When Mg4InSn5 (P4/mmm, #123) is calculated with r2SCAN, the D(E_F) with spin-orbit interaction is 0.45 per eV per atom.

We ran r2SCAN+rVV10 on Ac2NSBr (C2/m, #12) and found that its electric field gradient (EFG) V_zz at nitrogen nuclei is 1.54 ×10²¹ V/m², its asymmetry parameter η of the N EFG tensor is 0.34, its N quadrupolar coupling constant C_Q (absolute value) is 0.760 MHz, its position of the highest-frequency peak in the nitrogen NQR spectrum is 0.635 MHz, its electric field gradient (EFG) V_zz at sulfur nuclei is 2.07 ×10²¹ V/m² and its asymmetry parameter η of the S EFG tensor is 0.29.

We ran r2SCAN+U on Tl2NpF6 (P42/mnm, #136) and found that its mean atomic volume is 23.1 Å³/atom.

We ran r2SCAN on Ti3VZn2 (Cmmm, #65) and found that its product of resistivity and electron mean free path along the least favourable axis is 71.2 ×10⁻¹⁶ Ω m².